Simulation summary

Boltzmann equation in the hybrid HSE06 run on Fe2VAl in Fm-3m, temperature: 300, grain: 50 finished: orientationally averaged κph at T = 300 K from the BTE with HSE06 force constants = 104.89 W/(m·K), lowest principal lattice thermal conductivity (LTC) at 300 K from an HSE06 phonon BTE calculation = 104.89 W/(m·K), anisotropy factor κ_lat(max)/κ_lat(min) at T = 300 K from the BTE with the HSE06 hybrid functional = 1.00, average phonon linewidth-to-frequency ratio at 300 K from the Boltzmann transport equation with HSE06 = 0.10 %, fractional contribution of the wave-like channel to κph at T = 300 K (BTE, HSE06 force constants) = 0.00 %, average lattice thermal conductivity at 300 K for a grain size of 50 nm (BTE, HSE06) = 38.82 W/(m·K) [observed: thermal conductivity = 27 W/(m K) (Heusler, 300 K)]